| Compound | Space group | System | Functional | Result |
|---|---|---|---|---|
| Mn3Ni9Ga4 | P4/mmm | - | r2SCAN | magnetic moment 0.95 Bohr magnetons per atom |
| CuCrHfSe4 | Imma | - | r2SCAN | crystallographic density Dx 6.66 g/cm³; energy above the convex hull of competing phases 5 meV per atom; E_coh per atom 4.42 eV atom⁻¹ |
| monoclinic Ag2NiMnO4 | P2/c, #13 | - | HSE06 | strongest IR-active phonon frequency from the HSE06 hybrid functional 434 cm-1; HSE06 IIR of the most intense line 1619 km/mol per formula unit; ΣI_IR/V (all modes, HSE06) 54.14 km/mol per Å³; fraction of the total IR intensity in the strongest line (HSE06) 32 %; highest zone-centre vibrational wavenumber from HSE06, excluding the LO shift 668 cm-1 |
| monoclinic MnIrS4 | P2_1/c, #14 | - | r2SCAN | bulk modulus B 176 GPa |
| Cu2CoSiO5 | C2/m | - | r²SCAN+U, with HSE06's ε∞ | frequency of the highest optical mode at the Γ point (LO–TO splitting included) 1015 cm-1; Δn(0) 0.263 |
| triclinic InPO4·H2O | P-1, #2 | - | r²SCAN+rVV10 | modulus of rigidity 44 GPa; E-modulus 108 GPa |
| cubic LaCu3Cr4O12 | Im-3, #204 | - | r²SCAN+U | formation energy per atom -1.97 eV atom⁻¹ |
| ScTeS | Cmcm | - | the bands' velocities (r²SCAN, with PBEsol's spin-orbit correction) | ωp (r2SCAN + SOC correction, if any) 3.59 eV |
| Ni2CoO4 spinel | Fd-3m, #227 | wavelength: 633, thickness: 10 | r2SCAN | solar absorptance αs (flat surface) 64 %; daylight transmittance at a film thickness of 10 nm 52 %; width of the hyperbolic energy window 0.00 eV; difference in reflectivity between polarization directions at a wavelength of 633 nm 0 points |
| hexagonal LaHS (10-10) | P6_3/mmc, #194 | - | r2SCAN | IP 5.47 eV |
| orthorhombic Gd2Au3In5 | Cmc2_1, #36 | - | r2SCAN | bulk modulus B 85 GPa |
| La2ZnNiO6 | R-3 | - | r²SCAN+U | static dielectric constant 26.1 |
| sulvanite-type Cu3TaTe4 | - | - | HSE06 | lattice contribution to the thermal conductivity at 300 K, maximum over all directions (Boltzmann transport, HSE06) 4.01 W/m-K |
| Cu2CdSiSeS3 | Cm | - | AMSET without the carriers' screening of phonons (r²SCAN's bands fitted to HSE06's, with spin-orbit coupling) | AMSET-calculated electron mobility μe at 600 K 93 cm²/(V s); n-type PF_max at 600 K calculated with AMSET 4.9 μW/(cm K²); S (AMSET, ne = 10¹⁹ cm⁻³, T = 600 K) -200 μV/K; peak n-type ZT at 600 K with an assumed lattice thermal conductivity 0.25; AMSET electron mobility along the second-best axis at 600 K 94 cm²/(V s); Fröhlich scattering rate for electrons in the pristine material at 600 K 75.8 per ps |
| Ca3Gd2Bi3 | P63/mcm | - | r2SCAN | crystallographic density Dx 6.95 g/cm³; energy above the convex hull of competing phases 53 meV per atom; E_coh per atom 3.57 eV atom⁻¹; DOS(EF) 0.42 per eV per atom |
| orthorhombic Sc7Ru2Te2 | Imm2, #44 | - | PBEsol | magnetic moment 0.00 Bohr magnetons per atom |
| tetragonal WMoSi4 | P4/mmm, #123 | - | r2SCAN | formation energy per atom -0.39 eV atom⁻¹ |
| monoclinic Sr2Nb2O7 | C2/m, #12 | - | r2SCAN | bulk modulus B 80 GPa |
| rhombohedral Er7FeI12 | R-3, #148 | - | r²SCAN with the gap of HSE06, with independent particles | film k at 248 nm 0.89; optical constant n of the film at a wavelength of 248 nm 2.26 |
| orthorhombic InSbS3 | Cmc2_1, #36 | - | HSE06+D3 | formation energy per atom -0.45 eV atom⁻¹ |
| tetragonal Na2HgGeTe4 | I-42m, #121 | - | HSEsol | formation energy per atom -0.50 eV atom⁻¹ |
| rhombohedral SrAl2O(BO3)2 | R-3c, #167 | - | Boltzmann equation in r²SCAN | fraction of the phonon thermal conductivity carried by interband tunneling at 300 K (r2SCAN BTE) 26.24 %; max-to-min anisotropy ratio of the phonon thermal conductivity at 300 K from r²SCAN BTE calculations 1.32; lowest principal lattice thermal conductivity at 300 K from the phonon Boltzmann equation with r2SCAN force constants 1.79 W/m-K; mean fractional phonon linewidth ⟨Γ/ω⟩ at T = 300 K from r²SCAN 4.6 %; average lattice thermal conductivity at 300 K from the Boltzmann transport equation with r2SCAN 2.18 W/m-K |
| orthorhombic Hg2TeO5 | Pna2_1, #33 | - | a photodiode's simulation (drift-diffusion, with HSE06's gap and AMSET on r²SCAN's bands) | QE at 248 nm 100 % |
| hexagonal BiSc4Te3 | P6_3/mmc, #194 | - | r²SCAN, from the optical spectrum | free-carrier plasma frequency ωp 2.84 eV |